We ran r2SCAN on r2SCAN+rVV10 geometries on an O atom (in C3H9OSi; bonded to C and Si; accepting an H bond from O) of the adsorbed product of the step O-H* + SiMe3(OMe) → O-SiMe2(OMe)* + CH4 on amorphous SiO$_2$ with 4.1 OH groups/nm² (surface coverage 0.69 nm⁻²) (remark: one small patch, and a learned potential made the glass; the surface is metastable, as it has a lower form; the product may have lower forms) and found that its Bader charge of O (ground state) is -1.39 e, its Bader charge of O (with the core hole, counting its charge) is -0.79 e and its adsorbate's gain of Bader electrons with the core hole (which overstates the charge transfer) is 0.11. When a Ga atom (bonded to 4 O; to 5 O without the defect; 3.25 Å from the defect) at interstitial H (charge -1; as a hydroxyl; nearest metals Ga at 2.5 Å, In at 2.8 Å, Zn at 3.1 Å, Ga at 3.2 Å and Zn at 5.4 Å) in low-density a-InGaZnO$_4$ (ρ = 5.24 g/cm³) is calculated with HSE06 on r2SCAN geometries (remark: such values missed their lab check; a learned potential made the glass; it may ionize in a larger cell; metals trap two of the electrons, and in HSE06 such forms are almost never as stable as charge +1; includes a lasting rearrangement of the glass; the sign means little, as η is near 1), the quadrupole coupling C_Q of ⁷¹Ga is 22.6 MHz.